DFT-HSE06 predicts that a Pb atom occupying an In lattice site (10-fold site) in In5Ni [I4/mcm] (1 in 20) (remark: doubtful) has a density of states within about 0.4 eV of the Fermi level of 0.273 states/eV per atom.
DFT-PBEsol gives Sn6Zr2S11BrTe4 [Cm] a density of states within about 0.4 eV of the Fermi level of 0.235 states/eV per atom.
DFT-r2SCAN predicts that a Co atom occupying a Cu lattice site in Ga8Cu4Y [C2/m] (1 in 8) has a density of states within about 0.4 eV of the Fermi level of 0.282 states/eV per atom.
SCAN+rVV10 predicts that a neutral Sr vacancy (16-fold site) in Sr5Al5Sn [P-6m2] (44-atom cell) has a density of states within about 0.4 eV of the Fermi level of 0.442 states/eV per atom.